- BaZn2(BO3)2 in P212121: DFT (r2SCAN) Fröhlich α (holes) 21.3
- W3Te4Se2 in P3m1, No. 156: r²SCAN+rVV10 and r²SCAN Fröhlich α (holes) 0.056, E_bind of the hole polaron 1.5 meV, hole polaron effective mass 0.71 m0
- ZnIn2TiO6 in R3, No. 146: DFT (r2SCAN) Fröhlich α (holes) 3.28, E_bind of the hole polaron 227 meV, hole polaron effective mass 4.1 m0